{"compound": "CuFeSe2", "space_group": "P-42m", "method": "DFT (r2SCAN)", "net moment [μB/atom]": 0.00}
{"compound": "Ti3Ni4Zn", "space_group": "R-3m", "method": "DFT (r2SCAN)", "energy of formation [eV/atom]": -0.38}
{"compound": "Zr6CoGa2", "space_group": "P-62m", "method": "DFT (r2SCAN)", "bulk modulus [GPa]": 113}
{"compound": "ordered Hf0.0625Zr0.9375O2", "space_group": "P1, No. 1", "method": "DFT (r2SCAN)", "net moment [μB/atom]": 0.00}
{"compound": "MgTeO4", "space_group": "P2/c, No. 13", "method": "DFT (r2SCAN)", "depth of the self-trapped hole's level [eV]": 1.85, "hole self-trapping energy [eV]": 0.70}
{"compound": "SrCaS2", "space_group": "P4/mmm", "method": "EOM-CCSD", "mean energy of the F centre's absorption band by EOM-CCSD [eV]": 3.13, "photon energy of the lowest part of the F centre's band by EOM-CCSD [eV]": 2.94, "splitting of the F centre's band by EOM-CCSD [eV]": 0.56}
{"compound": "Ni4SrAs2", "space_group": "R-3m, No. 166", "method": "DFT-PBEsol", "volume [Å³/atom]": 15.2}
{"compound": "Al2CoFe4", "space_group": "R-3m, No. 166", "system": "(01-18) surface", "method": "DFT (r2SCAN)", "work function [eV]": 4.14}
{"compound": "CuHf4Si4", "space_group": "C2/m, No. 12", "method": "DFT (r2SCAN)", "mean energy of a set of vacancies [eV]": 2.36}
{"compound": "HfSr2S4", "space_group": "Pbca, No. 61", "system": "(001) surface", "method": "DFT (r2SCAN)", "ionization energy [eV]": 4.86}
{"compound": "CdGeP2 chalcopyrite", "system": "(110) surface", "method": "DFT (r2SCAN)", "surface energy [J/m2]": 0.72}
{"compound": "HfTaNb", "space_group": "P4/nmm", "method": "DFT (r2SCAN)", "net moment [μB/atom]": 0.00}
{"compound": "Ag2VO6As", "space_group": "P-1, No. 2", "system": "(011) surface", "method": "DFT (r2SCAN)", "ionization energy [eV]": 6.77}
{"compound": "Ge4Se3S", "space_group": "P-1", "method": "hybrid DFT (HSE06)", "calculated least direct gap [eV]": 1.47}
{"compound": "lacunar spinel Nb4GaS8", "system": "(100) surface", "method": "RPBE", "adsorption energy of H by RPBE [eV]": 0.51}
{"compound": "AlNbTi2B8", "space_group": "P6/mmm, No. 191", "method": "DFT (r2SCAN)", "volume [Å³/atom]": 8.7}